According to GW (G0W0@PBE), Ga2InP2As in P3m1 (6 GPa) has a calculated band gap E_g of 1.0 eV.
According to PBE, AlCu2Pt in R-3m has a density of states within about 0.2 eV of the Fermi energy of 0.392 states/eV per atom, a mean Fermi velocity ⟨v_F⟩ of 6.322 10⁵ m/s, an unscreened plasma energy averaged over polarisation directions of 6.606 eV, a Drude plasma frequency for light polarized in the basal plane of 7.471 eV, an unscreened plasma frequency along c of 4.394 eV and a direction-averaged resistivity scaling figure of merit (ρ_0λ) of 8.856 10⁻¹⁶ Ω m².